## elementary step MoOCl₄* + B* ⟶ MoOCl₃* + BCl* on B-precovered Mo(321) at 16.2 B per nm², surface cell area 1.11 nm²
rev-vdW-DF2 results
remark: this method missed its lab check on clean surfaces' barriers; the surface itself rearranges; the search may have missed a lower arrangement of the layer; the clean surface's value is doubtful
energy of the transition state less that on the clean surface, both relative to the gas: 3.00 eV